{"compound": "MgV4GaC2 (11-20) surface", "space_group": "P-6m2", "system": "5.8 Å thick film", "method": "r2SCAN", "mean distance to the nearest neighbour [Å]": 2.151, "distance between the film's outermost nuclei [Å]": 4.583, "shortest distance between two atoms [Å]": 1.888}
{"compound": "HfGeTe", "system": "film, in (100) orientation,, ~10 Å thick, outermost Ge replaced by Sn", "method": "PBEsol", "mean distance to the nearest neighbour [Å]": 2.843, "height between the outermost atoms [Å]": 8.212, "distance from a replaced site to the nearest atom of the rest of the film [Å]": 2.886}